Computed values

Crystal & Space group & Case & Functional & Remark & Energy relative to the P4mm phase [meV/atom] \\
\hline
cubic perovskite lead zirconate & - & initial space group: Pm-3m & MACE-MPA-0 (machine-learned potential) & - & 43.80 \\
cubic perovskite barium titanate & - & initial space group: Pm-3m & rigid-ion Morse (force field) & - & 0.00 \\
AgBiO2 & R-3m & - & PBEsol & - & -140.5 \\
cubic lead titanate & - & initial space group: Pm-3m & PBE & doubtful: it includes the strain energy of another functional's geometry & 25.97 \\